crystal	space group	functional	result
Hg2SO4 (mercurous sulfate)	P2/c	HSE06	computed direct gap Eg^dir 4.25 eV; bandgap calculated with spin–orbit coupling (SOC) 3.45 eV; ρ_calc 6.66 g/cm3; decomposition energy ΔEd (compound minus competing phases) -91 meV per atom
RbGdTe4	P4/nbm	PBE	computed direct gap Eg^dir 0.44 eV
RbLu2ScO5	P3m1	HSE06	computed direct gap Eg^dir 4.93 eV
Th2(Te2O6)(SO4)2	P21/c	HSE06	computed direct gap Eg^dir 5.58 eV; bandgap calculated with spin–orbit coupling (SOC) 5.44 eV